DFT results

[AM05] C4HfW2Zr [P2/m, #10] (remark: doubtful: it includes the strain energy of another functional's geometry): ΔEf = -0.48 eV atom⁻¹
[AM05] ZrCo2Sb [P63/mmc]: ΔEf = -0.48 eV atom⁻¹
[HSE] GaO3Sb [R3m, #160]: ΔEf = -1.54 eV atom⁻¹
[revTPSS] MgPb2Sn2Te5 [R3m, #160] (remark: doubtful: it includes the strain energy of another functional's geometry): ΔEf = -0.45 eV atom⁻¹
[HSE] MgPb2Te6Zn3 [Pmm2, #25]: ΔEf = -0.51 eV atom⁻¹
[GGA-PBEsol] Cd3HgS3Se [P1, #1]: ΔEf = -0.49 eV atom⁻¹
[MACE-MPA-0 (machine-learned potential)] normal spinel Mg2O4Sn [Fd-3m, #227]: ΔEf = -2.38 eV atom⁻¹
[MACE-MPA-0 (machine-learned potential)] CoFeGe2Y [I-4m2, #119]: ΔEf = -0.55 eV atom⁻¹
[r2SCAN+D3(BJ)] C6H10BrNO2 [P-1, #2]: ΔEf = -0.38 eV atom⁻¹
[LDA] Be2ZnSe3 [Cc] (remark: doubtful: it includes the strain energy of another functional's geometry): ΔEf = -0.75 eV atom⁻¹
[GGA-PBEsol] Sc2FeAl4Si2 [I4/mmm]: ΔEf = -0.54 eV atom⁻¹
[HSE] In3Ir2RhZr3 [P-62m, #189]: ΔEf = -0.84 eV atom⁻¹
[GGA-PBEsol] Sr2Zn2As3 [C2/m]: ΔEf = -0.79 eV atom⁻¹
[GGA-PBEsol] Fe5MnTl4 [P4/mmm, #123]: ΔEf = 0.57 eV atom⁻¹
[vdW-DF-cx] NbNiSi [Imma, #74] (remark: doubtful: it includes the strain energy of another functional's geometry): ΔEf = -0.69 eV atom⁻¹
[LDA] Ni2SbSc [Fm-3m, #225]: ΔEf = -0.62 eV atom⁻¹